Computed values

MoS₄SeTe₃W₃ (space group Pm); HSE06@PBE; computed electronic band gap 1.06 eV
GaAl3PAs3 (space group R3m), (11-20) surface, 6.0 Å film; PBE+D3(BJ); computed electronic band gap 0.38 eV
Mg₃SSe₂ (100) surface (space group I4̄m2), 4.1 Å thick; r²SCAN; computed electronic band gap 3.75 eV
KMgSb (space group P6₃mc); PBE+D3(BJ); computed electronic band gap 0.65 eV